r²SCAN run on CaZn3Al2 [Cmmm] finished: formation energy = -0.3 eV per atom
HSE run on HgZn2O3 [Fdd2] finished: formation energy = -1.0 eV per atom
r2SCAN+rVV10 run on IrPt4Cu9Ga2 [I4/mmm] finished: formation energy = -0.2 eV per atom
r2SCAN+rVV10 run on Tl(IO3)(SeO4) [P1] finished: formation energy = -0.6 eV per atom
r²SCAN run on ThMgSbN [P4/nmm] finished: formation energy = -1.3 eV per atom
r²SCAN run on CuMg4O5 [Pnnm] finished: formation energy = -2.5 eV per atom
r²SCAN run on Hf6Tl3C4 [P-6m2] finished: formation energy = -0.8 eV per atom
r2SCAN+rVV10 run on Ba2LaAg5Se6 [C2/m] finished: formation energy = -1.2 eV per atom
r²SCAN run on Bi14WO24 [P1] finished: formation energy = -1.4 eV per atom
r2SCANh run on Cu4Mg8Al3SiSe16 [Cmm2] finished: formation energy = -1.1 eV per atom
r²SCAN run on Ta13O33 [C2/m] finished: formation energy = -3.0 eV per atom
r²SCAN run on Au4Ti11N8 [R-3m] finished: formation energy = -1.5 eV per atom
HSE run on YZnAsO [R-3m] finished: formation energy = -1.9 eV per atom
r²SCAN run on LaLu3Cr6O24 [C2] finished: formation energy = -2.4 eV per atom
r2SCANh run on Li2BaGe2N4 [P4/m] finished: formation energy = -0.5 eV per atom
r2SCAN+rVV10 run on Cs2PtTe3 [Cmcm] finished: formation energy = -0.9 eV per atom